DFT results

* LiO8 in #8, P = 3 GPa: PBEsol computed energy gap 0.00 eV
* SnTaGe2 in #26: PET-OMat-S (machine-learned potential) (remark: doubtful: it relaxed to a cell whose proportions differ from the given one's by over 8%; without LO-TO splitting) ω_max(Γ) 223 1/cm
* BaCuP in P-6m2: PBEsol bulk modulus K 67 GPa
* CuRhPt4Al6 in I4/mmm: HISS computed energy gap 0.00 eV
* Mg2YBiO6 in R3: PBEsol arithmetic mean of the Voigt and Reuss shear moduli 69.03 GPa, aggregate Young's modulus Y (VRH) 175.2 GPa, elastic constant C11 236.7 GPa, elastic constant C12 103.5 GPa, elastic constant C13 73.24 GPa
* ordered Rb0.5K2.5P in #156: r2SCAN volume per atom 35.8 Å^3/atom
* B2PSb in #160, under uniaxial strain of +2% in the [11-20] direction, other dimensions fixed: SevenNet-l3i5+D3(BJ) (machine-learned potential) energy difference ΔE with respect to the unstrained lattice 3.588 meV atom⁻¹, uniaxial stress σ (positive in tension) 3.962 GPa
* Mg2GeSe4 in #121: r2SCAN lowest optical phonon frequency at Γ (imaginary shown as negative) 65.49 1/cm, average ε_∞ 4.889, long-wavelength index of refraction (isotropic average) 2.211, optical anisotropy Δn (n_e − n_o) 0.032
* Ba4PbO5 in #79: HSE06 computed energy gap 3.33 eV
* In3Al2N2Sb3 in #160: TM (remark: doubtful: it includes the strain energy of another functional's geometry) formation energy from the elements 0.16 eV/atom
* TaW2VP4 in #5: SevenNet-0 (machine-learned potential) bulk modulus K 196 GPa
* NbSnSSe3 in #156: r2SCAN+rVV10 volume per atom 23.1 Å^3/atom
* CaLaCoNi in #38: PBEsol computed energy gap 0.00 eV
* ordered Zr0.5Hf0.5Se2 in #10: r2SCAN+rVV10 ω_max(Γ) of the simulation cell 244.5 1/cm
* Al5P4Sb in R3m: HSE06 computed minimum vertical band gap 1.474 eV
* Nb2GaC MAX phase in P63/mmc, -1.2% biaxial strain in the (11-20) plane: PBEsol (remark: without LO-TO splitting) ω_max(Γ) 676 1/cm
* ordered CuIn0.5Ga0.5Te2 in #121, +1% isotropic strain within the (001) plane: r2SCAN+D3(BJ)-ATM+SOC energy difference ΔE with respect to the unstrained lattice 1.176 meV atom⁻¹, direction-averaged in-plane stress σ_ip (positive for tension) 0.651 GPa
* MgZnAl in #107: HSE12s lowest optical phonon frequency at Γ (imaginary shown as negative) 125.3 1/cm
* HfZrTiN2 in #160: r2SCAN computed energy gap 0.00 eV
* Ba2NiAgN in #123: SevenNet-0 (machine-learned potential) bulk modulus K 44 GPa
* ordered Sr0.5Ba0.5TiN2 in #99: PET-OMat-S (machine-learned potential) lowest optical phonon frequency at Γ (imaginary shown as negative) 120.4 1/cm, average κ_L at 300 K 5.396 W m⁻¹ K⁻¹, κ_L perpendicular to c at 300 K 6.358 W m⁻¹ K⁻¹, c-axis component of the lattice thermal conductivity tensor at 300 K 3.472 W m⁻¹ K⁻¹, average κ_L at 300 K (isotopically pure) 5.418 W m⁻¹ K⁻¹
* Ga3NAs2 in #156: r2SCAN volume per atom 18.8 Å^3/atom
* BeInAlSe4 in #82: r2SCAN+D3(BJ)-ATM computed minimum vertical band gap 2.157 eV
* Ca2IrCuC in #123: HSEsol electronic DOS in a window of about ±0.2 eV centered on the Fermi energy 0.319 states/eV per atom
* Zn2OCl2 in P-3m1: SevenNet-0+D3(BJ) (machine-learned potential) volume per atom 16.1 Å^3/atom
* AlPSiSe in #156: MACE-MPA-0+D3(BJ) (machine-learned potential) (remark: without LO-TO splitting) ω_max(Γ) 430 1/cm
* ZnCrF6 in R-3, +2.4% uniaxial strain along [0001]: HISS lowest optical phonon frequency at Γ (imaginary shown as negative) 93.47 1/cm
* PdAl2 in #225, +2.4% isotropic strain within the (001) plane: PBEsol lowest optical phonon frequency at Γ (imaginary shown as negative) 229.2 1/cm
* A15 Fe: r2SCAN electronic DOS in a window of about ±0.4 eV centered on the Fermi energy 0.684 states/eV per atom, spin polarisation near the Fermi level -62.07 %, ω_max(Γ) of the simulation cell 384.9 1/cm, maximum atom-resolved spin moment 2.819 Bohr magnetons; vs expt.: Fe (γ (fcc)): ordered moment = 0.7 μB (for Fe, precipitates in fcc copper, 1.5-4.6 K, neutron diffraction)
* NaYSe2 in #164: mBEEF volume per atom 26.0 Å^3/atom
* KNa2Au3Sb2 in #166: PBEsol arithmetic mean of the Voigt and Reuss shear moduli 15.97 GPa, aggregate Young's modulus Y (VRH) 40.73 GPa, elastic constant C11 52.56 GPa, elastic constant C12 24.14 GPa, elastic constant C13 18.53 GPa, elastic constant C33 45.96 GPa
* BeCd4S2Te3 in #160: r2SCAN volumetric mass density 5.263 g/cm3, ⟨d_NN⟩ 2.529 Å, a 4.311 Å, lattice constant c 53.26 Å, mean Be-site bond distance (CN = 4) 2.469 Å